* hexagonal CuSc$_6$Se$_2$ (P$\bar{6}$2m): r2SCAN imaginary part of the interband dielectric function at 3 eV 9.8, imaginary part of the interband dielectric function at 5 eV 7.1
* ScHf2Ir4Zn (R-3m): r2SCAN imaginary part of the interband dielectric function at 0.5 eV 49, imaginary part of the interband dielectric function at 0.75 eV 33, imaginary part of the interband dielectric function at 1 eV 32, imaginary part of the interband dielectric function at 1.25 eV 33, imaginary part of the interband dielectric function at 1.5 eV 24, imaginary part of the interband dielectric function at 2 eV 13
* Hg2TeS (R3m): r2SCAN+rVV10 imaginary part of the interband dielectric function at 3 eV 6.4, imaginary part of the interband dielectric function at 5 eV 9.8
* Sr2PdCu4Ge3 (P-4m2): r2SCAN imaginary part of the interband dielectric function at 0.5 eV 73, imaginary part of the interband dielectric function at 0.75 eV 37, imaginary part of the interband dielectric function at 1 eV 27, imaginary part of the interband dielectric function at 1.25 eV 17, imaginary part of the interband dielectric function at 1.5 eV 16, imaginary part of the interband dielectric function at 2 eV 12
* hexagonal IrFe$_3$Sc$_2$ (P6$_3$/mmc): r2SCAN imaginary part of the interband dielectric function at 3 eV 17, imaginary part of the interband dielectric function at 5 eV 8.7
* YMg4Ir (Pmma): r2SCAN imaginary part of the interband dielectric function at 3 eV 12, imaginary part of the interband dielectric function at 5 eV 4.9
* cubic Bi$_3$Ba$_4$ (I$\bar{4}$3d): r2SCAN+rVV10 imaginary part of the interband dielectric function at 3 eV 7.0, imaginary part of the interband dielectric function at 5 eV 8.1
* hexagonal Ga$_6$Pt$_3$La$_2$ (P$\bar{6}$2m): r2SCAN imaginary part of the interband dielectric function at 0.5 eV 98, imaginary part of the interband dielectric function at 0.75 eV 78, imaginary part of the interband dielectric function at 1 eV 46, imaginary part of the interband dielectric function at 1.25 eV 25, imaginary part of the interband dielectric function at 1.5 eV 25, imaginary part of the interband dielectric function at 2 eV 11
* PdAu6Al2 (C2/m): r2SCAN imaginary part of the interband dielectric function at 0.5 eV 98, imaginary part of the interband dielectric function at 0.75 eV 63, imaginary part of the interband dielectric function at 1 eV 38, imaginary part of the interband dielectric function at 1.25 eV 19, imaginary part of the interband dielectric function at 1.5 eV 14, imaginary part of the interband dielectric function at 2 eV 12
* orthorhombic ordered NiTe$_{0.5}$Se$_{0.5}$ (Amm2): r2SCAN imaginary part of the interband dielectric function at 3 eV 7.0, imaginary part of the interband dielectric function at 5 eV 7.7
* tetragonal Fe$_2$MnCrN (P4/mmm): r2SCAN imaginary part of the interband dielectric function at 3 eV 13, imaginary part of the interband dielectric function at 5 eV 7.9
* EuSn (Cmcm): r2SCAN imaginary part of the interband dielectric function at 0.5 eV 22, imaginary part of the interband dielectric function at 0.75 eV 14, imaginary part of the interband dielectric function at 1 eV 9.3, imaginary part of the interband dielectric function at 1.25 eV 7.5, imaginary part of the interband dielectric function at 1.5 eV 8.3, imaginary part of the interband dielectric function at 2 eV 12
* MgRuSi (Pnma): r2SCAN imaginary part of the interband dielectric function at 0.5 eV 52, imaginary part of the interband dielectric function at 0.75 eV 42, imaginary part of the interband dielectric function at 1 eV 31, imaginary part of the interband dielectric function at 1.25 eV 32, imaginary part of the interband dielectric function at 1.5 eV 30, imaginary part of the interband dielectric function at 2 eV 19
* tetragonal GaNi$_2$LaP (P4/nmm): r2SCAN imaginary part of the interband dielectric function at 3 eV 11, imaginary part of the interband dielectric function at 5 eV 9.7
* SrLaPd2 (Amm2): r2SCAN imaginary part of the interband dielectric function at 3 eV 11, imaginary part of the interband dielectric function at 5 eV 5.3
* orthorhombic NiY$_3$B$_7$ (Cmcm): r2SCAN imaginary part of the interband dielectric function at 0.5 eV 69, imaginary part of the interband dielectric function at 0.75 eV 33, imaginary part of the interband dielectric function at 1 eV 19, imaginary part of the interband dielectric function at 1.25 eV 12, imaginary part of the interband dielectric function at 1.5 eV 12, imaginary part of the interband dielectric function at 2 eV 13
* C15 Os$_2$La (Fd$\bar{3}$m): r2SCAN imaginary part of the interband dielectric function at 3 eV 18, imaginary part of the interband dielectric function at 5 eV 11
* tetragonal Zn$_2$Rh$_4$NiTi (P4/mmm): r2SCAN imaginary part of the interband dielectric function at 0.5 eV 40, imaginary part of the interband dielectric function at 0.75 eV 41, imaginary part of the interband dielectric function at 1 eV 57, imaginary part of the interband dielectric function at 1.25 eV 42, imaginary part of the interband dielectric function at 1.5 eV 34, imaginary part of the interband dielectric function at 2 eV 31
* tetragonal InTi$_5$Sb$_2$ (I4/mcm): r2SCAN imaginary part of the interband dielectric function at 3 eV 14, imaginary part of the interband dielectric function at 5 eV 9.5
* LaAu4Ga4 (P42/nmc): r2SCAN imaginary part of the interband dielectric function at 3 eV 14, imaginary part of the interband dielectric function at 5 eV 5.1
* trigonal ordered W$_{0.5}$Mo$_{0.5}$Te$_{0.5}$S$_{1.5}$ (P3m1): r2SCAN+rVV10 imaginary part of the interband dielectric function at 3 eV 14, imaginary part of the interband dielectric function at 5 eV 12
* tetragonal Cu$_3$Ca$_5$ (I4/mcm): r2SCAN imaginary part of the interband dielectric function at 0.5 eV 67, imaginary part of the interband dielectric function at 0.75 eV 57, imaginary part of the interband dielectric function at 1 eV 38, imaginary part of the interband dielectric function at 1.25 eV 22, imaginary part of the interband dielectric function at 1.5 eV 14, imaginary part of the interband dielectric function at 2 eV 7.3
* orthorhombic AlNb$_5$Ta$_6$ (Immm): r2SCAN imaginary part of the interband dielectric function at 0.5 eV 156, imaginary part of the interband dielectric function at 0.75 eV 117, imaginary part of the interband dielectric function at 1 eV 72, imaginary part of the interband dielectric function at 1.25 eV 46, imaginary part of the interband dielectric function at 1.5 eV 28, imaginary part of the interband dielectric function at 2 eV 15
* orthorhombic VTaB$_2$ (Amm2): r2SCAN imaginary part of the interband dielectric function at 3 eV 15, imaginary part of the interband dielectric function at 5 eV 11